First-principles data

With revPBE, we obtain for sodium lanthanum titanate (space group Fm-3m, no. 225) (remark: doubtful: it includes the strain energy of another functional's geometry) a formation energy from the elements of -2.83 eV per atom.
Calculations on AuTlMn3O8 (space group Cm, no. 8) with GGA-PBE yield a net magnetization of 0.65 μ_B/atom.
Calculations on CaVCl5 (space group C2/c, no. 15) with PET-OMat-S (machine-learned potential) yield a formation energy from the elements of -1.85 eV per atom.
With PBEsol+D3, we obtain for LiInOTe (space group Pmm2, no. 25) a density of states within about 0.2 eV of the Fermi energy of 0.228 states/eV per atom and an average v_F of 4.691 10⁵ m/s.
With GGA-PBE, we obtain for Sr6N2BiSb (space group Fm-3m, no. 225) a ν_VRH of 0.173, a v_L (polycrystal) of 4.299 km/s, a polycrystalline transverse sound velocity of 2.703 km/s and a θ_D from elastic constants of 289.3 K.
Calculations on BaCaVO4 (space group I4mm) (+3% biaxial strain in the (100) plane, other dimensions held) with GGA-PBEsol yield a spin polarization near E_F of 84.93 %, a maximum site-projected spin moment of 0.693 μ_B and a mean in-plane stress (negative in compression) of 5.758 GPa.
Calculations on SbBiN2O (space group Cc, no. 9) with GGA-PBEsol yield a theoretical VBM–CBM gap of 0.46 eV.
Calculations on Al2InN3 (space group Immm, no. 71) with GGA-PBEsol yield a V/N of 9.8 A^3/atom.